Computed values

## normal Si–Si bond in the vicinity of the Si(001)-SiO2 interface (model no. 2), 1.9 Å into the Si from interface 1, total charge 0, reaction: Si-Si + NH3 → Si-NH2 + H-Si
RPBE + transition-state theory with a kT/h prefactor results
remark: one path at one site in one model; an end point may not be fully relaxed; more than one step, with one saddle converged; not checked against measurements
base-10 logarithm of the reverse rate constant (s⁻¹) including zero-point energy at 125 °C: -9.3
base-10 logarithm of the reverse rate constant (s⁻¹) including zero-point energy at 400 °C: 0.0

## a Si dangling bond (backed by three O) near the interface of SiO2 on Si0.75Ge0.25(001) strained to Si, 3.6 Å into the amorphous SiO2 from interface 2, total charge 0, reaction: Si-H + NH3 → Si-NH2 + H2
RPBE + transition-state theory with a kT/h prefactor results
remark: one path at one site in one model; the products have a lower arrangement; not checked against measurements
base-10 logarithm of the reverse rate constant (s⁻¹) including zero-point energy at 125 °C: -6.3
base-10 logarithm of the reverse rate constant (s⁻¹) including zero-point energy at 400 °C: 1.8